Calculated properties

[rev-vdW-DF2] elementary step C2H5* + * → C2H4* + H* on Ir(111): C–H distance in the transition state, breaking bond = 1.51 Å, absolute value of the transition-state imaginary frequency, frozen slab = 739 1/cm, Bader charge on the adsorbate in the transition state (net) = 0.01 e, ZPE correction to E_a,fwd = -0.12 eV
[rev-vdW-DF2] Cp(ads) → cyclo[CCHCHCHCH](ads) + H(ads) on the Rh(211) surface: C–H distance in the transition state, breaking bond = 1.58 Å, absolute value of the transition-state imaginary frequency, frozen slab = 799 1/cm, Bader charge on the adsorbate in the transition state (net) = -0.29 e, ZPE correction to E_a,fwd = -0.19 eV
[rev-vdW-DF2] formation of cyclo[CH2CH2CHCHCH]* and H* from cyclo[CH2CH2CH2CHCH]* on the Ru(0001) facet: C–H distance in the transition state, breaking bond = 1.49 Å, absolute value of the transition-state imaginary frequency, frozen slab = 835 1/cm, Bader charge on the adsorbate in the transition state (net) = -0.29 e, ZPE correction to E_a,fwd = -0.15 eV
[rev-vdW-DF2] surface dissociation step CH2NCH2CH2N* + * → CHNCH2CH2N* + H* on Al/Ni-terminated NiAl(110): C–H distance in the transition state, breaking bond = 1.44 Å, absolute value of the transition-state imaginary frequency, frozen slab = 699 1/cm, Bader charge on the adsorbate in the transition state (net) = -2.56 e, ZPE correction to E_a,fwd = -0.15 eV
[rev-vdW-DF2] elementary step CH3C(O)2CHC(CH3)O* + * → CH3C(O)2CHC(CH2)O* + H* on Mo(110): C–H distance in the transition state, breaking bond = 1.43 Å, absolute value of the transition-state imaginary frequency, frozen slab = 879 1/cm, Bader charge on the adsorbate in the transition state (net) = -2.26 e, ZPE correction to E_a,fwd = -0.12 eV
[rev-vdW-DF2] reaction cod* + O* → cyclo[CH2CH2CHCHCH2CHCHCH]* + OH* on Cu(111), cod: 1,5-cyclooctadiene: C–H distance in the transition state, breaking bond = 1.37 Å, hydrogen-oxygen distance in the activated complex (bond being formed) = 1.23 Å, absolute value of the transition-state imaginary frequency, frozen slab = 1240 1/cm, Bader charge on the adsorbate in the transition state (net) = -0.84 e, ZPE correction to E_a,fwd = -0.17 eV
[rev-vdW-DF2] the reaction CH3CC* → CH2CC* + H* on Si-terminated TaSi2(10-12): C–H distance in the transition state, breaking bond = 1.70 Å, absolute value of the transition-state imaginary frequency, frozen slab = 845 1/cm, Bader charge on the adsorbate in the transition state (net) = -2.73 e, ZPE correction to E_a,fwd = -0.18 eV
[rev-vdW-DF2] the reaction CHOH* → COH* + H* on Ni(111): C–H distance in the transition state, breaking bond = 1.50 Å, absolute value of the transition-state imaginary frequency, frozen slab = 574 1/cm, Bader charge on the adsorbate in the transition state (net) = -0.26 e, ZPE correction to E_a,fwd = -0.09 eV